Calculated properties

MgSeO4 (space group I-4, no. 82); HSE06 (remark: without LO-TO splitting); highest optical phonon frequency at Γ 954 cm⁻¹
Rh2CuGe (space group Fm-3m); HSE06; calculated band gap 0.00 eV
VNb3TaN5 (space group P3m1, no. 156); PBEsol (remark: doubtful); ρab (phonon-limited, 300 K) 29.88 micro-ohm cm; c-axis ρe-ph at 300 K 65.16 micro-ohm cm; λ 0.107; electron mean free path (EMFP) at 300 K 21.07 nm
AuAg2Sn2Sb (space group R-3m); PBEsol; cell volume per atom 22.8 Å3/atom